Calculated properties

1. SiO2 (amorphous, low density), one Kr atom: r²SCAN on r²SCAN+rVV10 geometries (remark: not checked against measurements; the glass is a bond-switching model) solution energy at the lowest site (from the free gas, negative if bound, median over 5 cells) -0.08 eV